DFT results

Al(CH3CH(CH2)CH3)3 adspecies on the (110) surface of Al/Rh-terminated RhAl by rev-vdW-DF2 (remark: some starts fell apart, so it may be short-lived) -> shortest Al-Rh distance (adsorbate Al, surface Rh) 2.74 Å, d_min(Al_ads-Al_surf) 2.82 Å, shortest H-Rh distance (adsorbate H, surface Rh) 1.94 Å, shortest C-Rh distance (adsorbate C, surface Rh) 2.52 Å, longest aluminum-carbon bond length in the adsorbate 2.06 Å, largest C-C bond length inside the adsorbate 1.55 Å
AlHMe2 adsorbed on bare Rh(111), molecular adsorbate, areal density 1.01 nm⁻² by rev-vdW-DF2 (remark: at best metastable, as a reacted form is lower in r2SCAN+rVV10) -> shortest adsorbate–surface Al–Rh distance 2.45 Å